First-principles data

Within rev-vdW-DF2 on r²SCAN+rVV10 geometries, the reaction Si-O + CH3OH → Si-OCH3 + H-O of one molecule with one Si-O bond in PSG with a 1:8 P:Si atomic ratio (modeled as Si32P4O74) (one bond chosen as representative, 1.62 Å long, coordination 4 O at the attacked Si and 2 Si at the leaving O, angle at that O 131°) (remark: not checked against measurements; the glass is a bond-switching model) is found to have an encounter complex energy relative to the infinitely separated molecule and glass of -0.15 eV.